Pt2Si3 (P63/mmc), r2SCAN structure
functional: HSE06 + Boltzmann transport with a constant mean free path
remark: not checked against measurements
transverse orbital magnetoresistance Δρ/ρ (averaged over three axes, with field times mean free path at 100 T nm): 1.3 %
transverse orbital magnetoresistance Δρ/ρ (averaged over three axes, with field times mean free path at 1000 T nm): 32 %
longitudinal orbital magnetoresistance Δρ/ρ (averaged over three axes, with field times mean free path at 100 T nm): 0.41 %
longitudinal orbital magnetoresistance Δρ/ρ (averaged over three axes, with field times mean free path at 1000 T nm): 8.1 %

CaZn2Si2 (I4/mmm), r2SCAN structure
functional: LAK + Boltzmann transport with a constant mean free path
remark: not checked against measurements
transverse orbital magnetoresistance Δρ/ρ (averaged over three axes, with field times mean free path at 100 T nm): 3.1 %
transverse orbital magnetoresistance Δρ/ρ (averaged over three axes, with field times mean free path at 1000 T nm): 71 %
longitudinal orbital magnetoresistance Δρ/ρ (averaged over three axes, with field times mean free path at 100 T nm): 1.7 %
longitudinal orbital magnetoresistance Δρ/ρ (averaged over three axes, with field times mean free path at 1000 T nm): 24 %

β-RhBi$_{2}$, r²SCAN geometry, a < b < c setting
functional: HSE06 + Boltzmann transport with a constant mean free path
remark: not checked against measurements; without dispersion, so weakly bound layers or chains may lie too far apart
transverse orbital magnetoresistance Δρ/ρ (averaged over three axes, with field times mean free path at 100 T nm): 6.5 %
transverse orbital magnetoresistance Δρ/ρ (averaged over three axes, with field times mean free path at 1000 T nm): 160 %
longitudinal orbital magnetoresistance Δρ/ρ (averaged over three axes, with field times mean free path at 100 T nm): 2.9 %
longitudinal orbital magnetoresistance Δρ/ρ (averaged over three axes, with field times mean free path at 1000 T nm): 42 %

θ-CuGa$_{2}$ (P4/mmm), structure optimized with r2SCAN
functional: r2SCAN + Boltzmann transport with a constant mean free path
remark: not checked against measurements
transverse orbital magnetoresistance Δρ/ρ (averaged over three axes, with field times mean free path at 100 T nm): 0.84 %
transverse orbital magnetoresistance Δρ/ρ (averaged over three axes, with field times mean free path at 1000 T nm): 32 %
longitudinal orbital magnetoresistance Δρ/ρ (averaged over three axes, with field times mean free path at 100 T nm): 0.31 %
longitudinal orbital magnetoresistance Δρ/ρ (averaged over three axes, with field times mean free path at 1000 T nm): 11 %